Simulation summary

At the HSE level, a nearest-neighbor Al(Si)–Na(i) pair in quartz (SiO2) (space group P3221) (remark: the host may rearrange around Al_Si–Na_i(-2); some electrons of Al_Si–Na_i(-2) may be the host's own) shows a transition level above valence band (0/-2) of 7.53 eV and a transition level below conduction band (0/-2) of 0.26 eV.
According to r²SCAN with HSE06 band edges, the point defect Li(Mg) in MgCN2 (space group R-3m) (remark: further charges may be stable) has a transition level above valence band (0/-1) of 0.94 eV and a transition level below conduction band (0/-1) of 4.14 eV.
According to HSE, the point defect V(Ge) in beta-GeSe2 (site multiplicity 4, Wyckoff letter e, coordinates 0.17 0.15 0.28) (remark: further charges may be stable) has a transition level above valence band (+2/0) of 0.16 eV, a transition level below conduction band (+2/0) of 2.35 eV, a transition level above valence band (0/-2) of 2.19 eV and a transition level below conduction band (0/-2) of 0.33 eV.
At the r²SCAN level, a nearest-neighbor Si(Al)–V(O) pair in sapphire (Al2O3) (remark: Si_Al–v_O(-3) can rearrange into a lower defect; Si_Al–v_O can rearrange into a lower defect) shows a transition level above valence band (-2/-3) of 6.78 eV.
According to HSE, the point defect Cu(Zr) in ZrO2 (space group Pca21) (remark: further charges may be stable) has a transition level above valence band (-2/-3) of 3.83 eV and a transition level below conduction band (-2/-3) of 1.68 eV.
At the HSE level, Mg on Na's site in NaYRuH6 (space group F-43m) shows a transition level above valence band (+1/0) of 3.88 eV and a transition level below conduction band (+1/0) of 0.07 eV.
At the DD-RSH-CAM level, Se vacancy in ThOSe (space group P4/nmm) (remark: further charges may be stable) shows a transition level above valence band (+2/+1) of 1.71 eV and a transition level below conduction band (+2/+1) of 0.06 eV.
At the HSE level, the point defect P(Si) in burpalite (Na2CaZrSi2O7F2) (site multiplicity 4, Wyckoff letter e, coordinates 0.1 0.12 0.67) shows a transition level above valence band (+1/-1) of 5.15 eV and a transition level below conduction band (+1/-1) of 1.58 eV.
At the HSE level, the point defect In(Cd) in HgCdS2 (space group Pna21) shows a transition level above valence band (+1/0) of 1.32 eV and a transition level below conduction band (+1/0) of 0.00 eV.
According to HSE, the point defect Ba(Zn) in Ba2ZnN2 (space group I4/mmm) has a transition level above valence band (+1/0) of 0.43 eV and a transition level below conduction band (+1/0) of 0.85 eV.
At the HSE level, the point defect N(S) in Mg2ZnS3 (space group Cc) (Wyckoff position 4a (0.38, 0.24, 0.62)) (remark: further charges may be stable) shows a transition level above valence band (+3/+1) of 0.37 eV, a transition level below conduction band (+3/+1) of 3.72 eV, a transition level above valence band (+1/0) of 0.56 eV, a transition level below conduction band (+1/0) of 3.54 eV, a transition level above valence band (0/-1) of 0.96 eV and a transition level below conduction band (0/-1) of 3.13 eV.
According to r²SCAN+rVV10 with HSE06 band edges, the point defect Y(Th) in K2ThSeS2 (space group C2/m) has a transition level above valence band (0/-1) of 1.06 eV and a transition level below conduction band (0/-1) of 2.60 eV.